Computed values

1. C8H12S4 (P-1), P = 1.5 GPa: r²SCAN+D3(BJ) (remark: doubtful) average electron effective mass 1.87 m0
2. Lu2NiZnO6 (C2/m): DFT-r2SCAN average electron effective mass 1.70 m0
3. LiCd2InSe4 (I-42m): DFT-HSE06 average electron effective mass 0.17 m0
4. HfZr2SiC4 (P3m1): DFT-r2SCAN average electron effective mass 0.55 m0
5. InBN2 (R3m): SCAN average electron effective mass 0.18 m0
6. ordered CsCuCdSe1.5S0.5 (Cm), under uniaxial strain of +1.5% in the [100] direction: DFT-r2SCAN average electron effective mass 0.32 m0
7. ordered In0.25Al0.75Sb0.25As0.75 (P3m1), biaxial ε∥ = -2%, (0001) plane: TM average electron effective mass 0.11 m0
8. Fr2AsOF5 (I4mm), -1.6% uniaxial strain along [110]: HISS average electron effective mass 0.55 m0
9. C7H5Bi (Pc): rVV10 average electron effective mass 0.75 m0
10. C4H10N4S2 (P2_1/c): rVV10 average electron effective mass 1.10 m0
11. LuCuMgAs2 (P3m1): DFT-PBEsol (remark: doubtful: the gap is so narrow that the bands may be inverted) average electron effective mass 0.48 m0
12. YLu2NbO7 (Cmcm): DFT-PBEsol (remark: doubtful) average electron effective mass 2.27 m0
13. C3H7PO2 (P-1), P = 3 GPa: rVV10 (remark: doubtful) average electron effective mass 2.96 m0
14. CH4As2O (P-42_1m), P = 3 GPa: HSE06+D3(BJ) (remark: doubtful) average electron effective mass 0.67 m0
15. Ca4BiTe2Br (P2): DFT-PBEsol (remark: doubtful) average electron effective mass 0.33 m0
16. N (Immm): vdW-DF-cx average electron effective mass 2.56 m0
17. CBrAs (R3m), biaxial ε∥ = -1.5%, (0001) plane: TASK (remark: doubtful) average electron effective mass 2.90 m0
18. C8H7BrO2 (P-1), P = 4 GPa: GAM average electron effective mass 5.97 m0
19. SrIn2SnO6 (R-3): DFT (LDA) average electron effective mass 0.31 m0
20. SrRuFeO6 (P-31c): HLE16 average electron effective mass 2.57 m0
21. C2Cl6Zn (P2_1/c), P = 2 GPa: HSE06+D3 average electron effective mass 1.23 m0
22. RbCO (I4/mmm): DFT (LDA) average electron effective mass 0.60 m0
23. ScAgSe2 (P3m1): MS-PBEl average electron effective mass 0.91 m0
24. ordered Hf0.25Zr0.75S1.5Se0.5 (P3m1): r²SCAN+rVV10 average electron effective mass 0.74 m0
25. Li3TaO4 (Pmn2_1): DFT-r2SCAN average electron effective mass 0.71 m0
26. MoS3 (P6_3): DFT-PBEsol (remark: doubtful: the gap is so narrow that the bands may be inverted) average electron effective mass 0.45 m0
27. Ca3HfMn2O9 (P-3m1): DFT-r2SCAN (remark: doubtful) average electron effective mass 0.61 m0
28. YAgS2 (C2/m): TASK average electron effective mass 0.82 m0
29. BaGa2Se4 (Cccm), biaxial ε∥ = +2.25%, (010) plane: DFT-r2SCAN average electron effective mass 0.41 m0
30. Cd2GeTe4 (I-42m): DFT-r2SCAN average electron effective mass 0.75 m0
31. MgO (Pm-3m), P = 12 GPa: TPSS average electron effective mass 0.30 m0
32. ZnSiO3 ilmenite, under uniaxial strain of +1.2% in the [0001] direction: SOGGA average electron effective mass 0.33 m0